Relaxed structures from a DFT study of the reaction O2* → 2 O* on Rh(211) precovered with 1.7 (Cp) per nm²

They can include metastable forms and reference structures, such as a clean host or a free molecule. Learned potentials proposed many of the starting structures, and made any amorphous part.

A slab (C15H15Rh120), relaxed in rev-vdW-DF2 with the first 60 atoms held:
150
Lattice="13.4753 0 0 -2.6951 13.2031 0 0 0 25" pbc="T T F"
Rh 6.738 0 6
Rh -0.27 1.32 6
Rh 6.199 2.641 6
Rh -0.808 3.961 6
Rh 5.66 5.281 6
Rh -1.347 6.601 6
Rh 5.121 7.922 6
Rh -1.887 9.242 6
Rh 4.582 10.562 6
Rh -2.426 11.883 6
Rh 2.156 0.44 6.778
Rh 8.624 1.76 6.778
Rh 1.617 3.081 6.778
Rh 8.085 4.401 6.778
Rh 1.078 5.721 6.778
Rh 7.546 7.042 6.778
Rh 0.539 8.362 6.778
Rh 7.007 9.682 6.778
Rh 0 11.002 6.778
Rh 6.468 12.323 6.778
Rh 11.05 0.88 7.556
Rh 4.043 2.2 7.556
Rh 10.511 3.521 7.556
Rh 3.504 4.841 7.556
Rh 9.972 6.161 7.556
Rh 2.965 7.482 7.556
Rh 9.433 8.802 7.556
Rh 2.426 10.122 7.556
Rh 8.894 11.443 7.556
Rh 1.887 12.763 7.556
Rh 0 0 8.334
Rh 6.468 1.32 8.334
Rh -0.539 2.641 8.334
Rh 5.929 3.961 8.334
Rh -1.078 5.281 8.334
Rh 5.39 6.601 8.334
Rh -1.617 7.922 8.334
Rh 4.851 9.242 8.334
Rh -2.156 10.562 8.334
Rh 4.312 11.883 8.334
Rh 8.894 0.44 9.112
Rh 1.887 1.76 9.112
Rh 8.355 3.081 9.112
Rh 1.347 4.401 9.112
Rh 7.816 5.721 9.112
Rh 0.808 7.042 9.112
Rh 7.277 8.362 9.112
Rh 0.27 9.682 9.112
Rh 6.738 11.002 9.112
Rh -0.269 12.323 9.112
Rh 4.312 0.88 9.89
Rh 10.78 2.2 9.89
Rh 3.773 3.521 9.89
Rh 10.241 4.841 9.89
Rh 3.234 6.161 9.89
Rh 9.702 7.482 9.89
Rh 2.695 8.802 9.89
Rh 9.163 10.122 9.89
Rh 2.156 11.443 9.89
Rh 8.624 12.763 9.89
Rh 6.72 0.002 10.666
Rh 13.193 1.319 10.669
Rh 6.183 2.637 10.667
Rh 12.657 3.958 10.661
Rh 5.649 5.276 10.66
Rh 12.111 6.593 10.662
Rh 5.099 7.915 10.658
Rh 11.57 9.242 10.654
Rh 4.559 10.56 10.658
Rh 11.036 11.883 10.655
Rh 2.136 0.436 11.424
Rh 8.604 1.769 11.413
Rh 1.604 3.085 11.428
Rh 8.067 4.382 11.418
Rh 1.069 5.695 11.419
Rh 7.524 7.026 11.394
Rh 0.509 8.354 11.398
Rh 6.975 9.676 11.39
Rh -0.03 11.011 11.413
Rh 6.446 12.33 11.391
Rh 11.049 0.903 12.201
Rh 4.046 2.198 12.218
Rh 10.512 3.521 12.192
Rh 3.508 4.838 12.187
Rh 9.975 6.139 12.199
Rh 2.964 7.465 12.191
Rh 9.428 8.791 12.173
Rh 2.422 10.134 12.19
Rh 8.888 11.452 12.175
Rh 1.886 12.767 12.191
Rh 13.466 -0.001 13.037
Rh 6.47 1.319 13.042
Rh 12.929 2.652 13.027
Rh 5.933 3.962 13.035
Rh 12.394 5.277 13.02
Rh 5.386 6.6 13.034
Rh 11.837 7.917 13.027
Rh 4.846 9.243 13.037
Rh 11.303 10.562 13.034
Rh 4.312 11.883 13.031
Rh 8.882 0.404 13.678
Rh 1.858 1.758 13.67
Rh 7.787 5.75 13.681
Rh 0.768 7.063 13.667
Rh 7.254 8.369 13.691
Rh 0.239 9.651 13.67
Rh 6.719 10.989 13.69
Rh 8.304 3.068 13.825
Rh -0.331 12.29 13.813
Rh 1.288 4.405 13.896
Rh 3.763 3.533 14.446
Rh 9.635 7.504 14.409
Rh 2.636 8.793 14.394
Rh 9.1 10.11 14.41
Rh 8.572 12.714 14.412
Rh 4.235 0.851 14.475
Rh 10.722 2.162 14.479
Rh 10.171 4.851 14.478
Rh 3.18 6.195 14.471
Rh 2.095 11.399 14.461
C 8.43 3.092 15.987
C 1.456 3.764 16.031
C 0.966 5.108 15.984
C -0.197 12.234 15.975
H -0.082 5.391 16.09
H 0.821 2.889 16.181
H -1.231 11.993 16.247
C 3.056 0.369 16.253
C 9.499 2.11 16.275
H 7.388 2.878 16.255
C 9.023 4.418 16.273
C 2.085 6.013 16.312
C 0.9 11.283 16.264
C 2.9 3.795 16.35
H 2.418 1.203 16.539
C 3.257 5.206 16.515
C 4.451 0.244 16.572
H 9.288 1.08 16.562
C 10.711 2.816 16.582
C 10.415 4.249 16.581
H 8.421 5.28 16.559
H 0.715 10.247 16.55
C 2.091 12.023 16.572
H 1.927 7 16.75
H 3.364 3.029 16.978
H 4.161 5.536 17.024
H 2.985 11.619 17.047
H 5.061 0.998 17.072
H 11.583 2.386 17.075
H 11.042 4.99 17.079
